GaNb5Sn2 (No. 140), r2SCAN-relaxed structure | PBEsol + Boltzmann transport with a constant mean free path (remark: the same calculation in r2SCAN missed its lab check) | ordinary weak-field Hall coefficient at 295 K (negative if electron-like) (field along a): 0.144 ×10⁻¹⁰ m³/C | ordinary weak-field Hall coefficient at 295 K (negative if electron-like) (field along c): -6.16 ×10⁻¹⁰ m³/C | ordinary weak-field Hall coefficient at 295 K (negative if electron-like) (averaged over directions): -1.96 ×10⁻¹⁰ m³/C
CuGe6Y2 (No. 38), at the r2SCAN equilibrium geometry, lattice constants ordered b < a < c | r²SCAN + SOC + Boltzmann transport with a constant relaxation time (remark: the same calculation in r2SCAN missed its lab check on Hall coefficients for a constant mean free path) | ordinary weak-field Hall coefficient at 295 K (negative if electron-like) (field along a): 2.88 ×10⁻¹⁰ m³/C | ordinary weak-field Hall coefficient at 295 K (negative if electron-like) (field along b): 8.79 ×10⁻¹⁰ m³/C | ordinary weak-field Hall coefficient at 295 K (negative if electron-like) (field along c): 1.79 ×10⁻¹⁰ m³/C | ordinary weak-field Hall coefficient at 295 K (negative if electron-like) (averaged over directions): 4.49 ×10⁻¹⁰ m³/C
LaRhGe2 (Cmcm), r2SCAN structure, axes c < a < b | LAK + Boltzmann transport with a constant mean free path (remark: the same calculation in r2SCAN missed its lab check; a component's sign depends on the scattering that is assumed; so anisotropic that a polycrystal's value can lie far from the mean) | ordinary weak-field Hall coefficient at 295 K (negative if electron-like) (field along a): 4.16 ×10⁻¹⁰ m³/C | ordinary weak-field Hall coefficient at 295 K (negative if electron-like) (field along b): -0.134 ×10⁻¹⁰ m³/C | ordinary weak-field Hall coefficient at 295 K (negative if electron-like) (field along c): 1.80 ×10⁻¹⁰ m³/C | ordinary weak-field Hall coefficient at 295 K (negative if electron-like) (averaged over directions): 1.94 ×10⁻¹⁰ m³/C
LaPtSn (No. 189), r2SCAN-relaxed structure | HSE06 + Boltzmann transport with a constant mean free path (remark: the same calculation in r2SCAN missed its lab check; the mean Hall coefficient's sign depends on the scattering that is assumed; so anisotropic that a polycrystal's value can lie far from the mean) | ordinary weak-field Hall coefficient at 295 K (negative if electron-like) (field along a): -2.46 ×10⁻¹⁰ m³/C | ordinary weak-field Hall coefficient at 295 K (negative if electron-like) (field along c): -5.86 ×10⁻¹⁰ m³/C | ordinary weak-field Hall coefficient at 295 K (negative if electron-like) (averaged over directions): -3.59 ×10⁻¹⁰ m³/C
CaZn5 (No. 191), r2SCAN-relaxed structure | PBEsol + Boltzmann transport with a constant relaxation time (remark: the same calculation in r2SCAN missed its lab check on Hall coefficients for a constant mean free path) | ordinary weak-field Hall coefficient at 295 K (negative if electron-like) (field along a): 0.596 ×10⁻¹⁰ m³/C | ordinary weak-field Hall coefficient at 295 K (negative if electron-like) (field along c): 0.756 ×10⁻¹⁰ m³/C | ordinary weak-field Hall coefficient at 295 K (negative if electron-like) (averaged over directions): 0.649 ×10⁻¹⁰ m³/C
YZn5 (No. 191), r2SCAN-relaxed structure | HSE06 + Boltzmann transport with a constant relaxation time (remark: the same calculation in r2SCAN missed its lab check on Hall coefficients for a constant mean free path) | ordinary weak-field Hall coefficient at 295 K (negative if electron-like) (field along a): 2.04 ×10⁻¹⁰ m³/C | ordinary weak-field Hall coefficient at 295 K (negative if electron-like) (field along c): 3.36 ×10⁻¹⁰ m³/C | ordinary weak-field Hall coefficient at 295 K (negative if electron-like) (averaged over directions): 2.48 ×10⁻¹⁰ m³/C
CdRuY4 (No. 216), r2SCAN-relaxed structure | r²SCAN + Boltzmann transport with a constant relaxation time (remark: this method missed its lab check on Hall coefficients for a constant mean free path) | ordinary weak-field Hall coefficient at 295 K (negative if electron-like): 11.1 ×10⁻¹⁰ m³/C
Zr2Sb (I4/mmm), r2SCAN structure | HSE06 + Boltzmann transport with a constant relaxation time (remark: the same calculation in r2SCAN missed its lab check on Hall coefficients for a constant mean free path; so anisotropic that a polycrystal's value can lie far from the mean) | ordinary weak-field Hall coefficient at 295 K (negative if electron-like) (field along a): 9.65 ×10⁻¹⁰ m³/C | ordinary weak-field Hall coefficient at 295 K (negative if electron-like) (field along c): 0.688 ×10⁻¹⁰ m³/C | ordinary weak-field Hall coefficient at 295 K (negative if electron-like) (averaged over directions): 6.66 ×10⁻¹⁰ m³/C
diruthenium phosphide (No. 62), at the r2SCAN equilibrium geometry, lattice constants ordered b < a < c | HSE06 + Boltzmann transport with a constant mean free path (remark: the same calculation in r2SCAN missed its lab check; a component's sign depends on the scattering that is assumed) | ordinary weak-field Hall coefficient at 295 K (negative if electron-like) (field along a): 3.14 ×10⁻¹⁰ m³/C | ordinary weak-field Hall coefficient at 295 K (negative if electron-like) (field along b): 3.15 ×10⁻¹⁰ m³/C | ordinary weak-field Hall coefficient at 295 K (negative if electron-like) (field along c): -4.90 ×10⁻¹⁰ m³/C | ordinary weak-field Hall coefficient at 295 K (negative if electron-like) (averaged over directions): 0.464 ×10⁻¹⁰ m³/C
D023 Pd3Tl, r2SCAN-relaxed structure | r²SCAN + Boltzmann transport with a constant relaxation time (remark: this method missed its lab check on Hall coefficients for a constant mean free path) | ordinary weak-field Hall coefficient at 295 K (negative if electron-like) (field along a): 15.0 ×10⁻¹⁰ m³/C | ordinary weak-field Hall coefficient at 295 K (negative if electron-like) (field along c): -3.07 ×10⁻¹⁰ m³/C | ordinary weak-field Hall coefficient at 295 K (negative if electron-like) (averaged over directions): 8.97 ×10⁻¹⁰ m³/C
AgTi2 (No. 139) | r²SCAN + Boltzmann transport with electron-phonon scattering (remark: this method missed its lab check on Hall coefficients for a constant mean free path) | ordinary weak-field Hall coefficient at 295 K (negative if electron-like) (field along a): 2.67 ×10⁻¹⁰ m³/C | ordinary weak-field Hall coefficient at 295 K (negative if electron-like) (field along c): 2.38 ×10⁻¹⁰ m³/C | ordinary weak-field Hall coefficient at 295 K (negative if electron-like) (averaged over directions): 2.57 ×10⁻¹⁰ m³/C | phonon-limited Hall mobility at 295 K (from the means over directions): 11 cm²/(V s)
YPd2Sn (Fm-3m), r2SCAN structure | HSE06 + Boltzmann transport with a constant mean free path (remark: the same calculation in r2SCAN missed its lab check; the lattice has imaginary phonons at 295 K in one or more functionals) | ordinary weak-field Hall coefficient at 295 K (negative if electron-like): 3.58 ×10⁻¹⁰ m³/C
InMgY (No. 189), r2SCAN-relaxed structure | LAK + Boltzmann transport with a constant relaxation time (remark: the same calculation in r2SCAN missed its lab check on Hall coefficients for a constant mean free path; the mean Hall coefficient's sign depends on the scattering that is assumed; so anisotropic that a polycrystal's value can lie far from the mean) | ordinary weak-field Hall coefficient at 295 K (negative if electron-like) (field along a): -5.59 ×10⁻¹⁰ m³/C | ordinary weak-field Hall coefficient at 295 K (negative if electron-like) (field along c): 110 ×10⁻¹⁰ m³/C | ordinary weak-field Hall coefficient at 295 K (negative if electron-like) (averaged over directions): 33.1 ×10⁻¹⁰ m³/C
cubic Laves phase LaOs2, r2SCAN-relaxed structure | HSE06 + Boltzmann transport with a constant mean free path (remark: the same calculation in r2SCAN missed its lab check) | ordinary weak-field Hall coefficient at 295 K (negative if electron-like): 2.22 ×10⁻¹⁰ m³/C
Bi2Nb3S6 (P63/mcm), r2SCAN structure | LAK + Boltzmann transport with a constant relaxation time (remark: the same calculation in r2SCAN missed its lab check on Hall coefficients for a constant mean free path) | ordinary weak-field Hall coefficient at 295 K (negative if electron-like) (field along a): 10.3 ×10⁻¹⁰ m³/C | ordinary weak-field Hall coefficient at 295 K (negative if electron-like) (field along c): 39.4 ×10⁻¹⁰ m³/C | ordinary weak-field Hall coefficient at 295 K (negative if electron-like) (averaged over directions): 20.0 ×10⁻¹⁰ m³/C
GeLiRh2 (No. 225), r2SCAN-relaxed structure | HSE06 + Boltzmann transport with a constant mean free path (remark: the same calculation in r2SCAN missed its lab check) | ordinary weak-field Hall coefficient at 295 K (negative if electron-like): 2.99 ×10⁻¹⁰ m³/C